DFT results

| Formula | Symmetry | Functional | Theoretical density [g/cm^3] |
|---|---|---|---|
| LiLuOF2 | Pbcm, orthorhombic | PBEsol | 6.83 |